Within r²SCAN+rVV10, the potassium sodium antimonide KNa₂Sb (Fm3̄m) is found to have an average volume per atom of 28.2 Å3/atom.